DFT results

Q: What does DFT-PBE give for YHfCoNi (Pmc21) (+1.6% uniaxial strain along [100])?
A: The mean density of states in a window of roughly ±0.2 eV centred on E<sub>F</sub> is 0.755 states/eV per atom, the E(ε) − E(0) is 0.557 meV/atom and the σ<sub>uniaxial</sub> (tensile > 0) is 0.811 GPa.

Task: estimate the SCAN result for W4GaAlC2 (P-6m2) (+1% uniaxial strain along [0001], other dimensions held).
Answer: mean density of states in a window of roughly ±0.2 eV centred on E<sub>F</sub> 0.537 states/eV per atom

Task: estimate the DFT-PBEsol result for Ba<sub>2</sub>BiPbO<sub>6</sub> (C2/m, no. 12).
Answer: mean density of states in a window of roughly ±0.2 eV centred on E<sub>F</sub> 0.130 states/eV per atom

Q: What does DFT-PBEsol give for Co<sub>2</sub>PtNi (Cmmm, no. 65)?
A: The mean density of states in a window of roughly ±0.2 eV centred on E<sub>F</sub> is 1.110 states/eV per atom, the mean carrier speed at the Fermi energy is 3.195 10⁵ m/s, the spin polarisation of the electronic states near the Fermi level is -67.41 % and the maximum spin magnetic moment on a single atom is 1.690 μ_B.

Task: estimate the DFT-PBE result for Ni3S2 (R32).
Answer: mean density of states in a window of roughly ±0.2 eV centred on E<sub>F</sub> 0.424 states/eV per atom, direction-averaged Drude plasma frequency 3.008 eV, ħω_p,ab 2.966 eV, intraband plasma frequency ω<sub>p</sub> (E ∥ c) 3.089 eV, orientation-averaged ρλ product 19.21 10⁻¹⁶ Ω m² and ρλ perpendicular to the c-axis 19.57 10⁻¹⁶ Ω m²

Q: What does DFT (LDA) give for niccolite (NiAs)?
A: The mean density of states in a window of roughly ±0.2 eV centred on E<sub>F</sub> is 0.601 states/eV per atom.

Q: What does DFT-PBEsol give for ordered W<sub>0.5</sub>Mo<sub>0.5</sub> (R3, no. 146) ((10-10) in-plane biaxial strain of -1.2%)?
A: The mean density of states in a window of roughly ±0.2 eV centred on E<sub>F</sub> is 0.512 states/eV per atom, the E(ε) − E(0) is 6.515 meV/atom and the mean in-plane normal stress in the tension-positive convention is -5.264 GPa.

Q: What does DFT-PBEsol give for Nb<sub>6</sub>PtAu (Pm-3, no. 200) ((001) in-plane biaxial strain of -1.6%)?
A: The mean density of states in a window of roughly ±0.2 eV centred on E<sub>F</sub> is 1.166 states/eV per atom.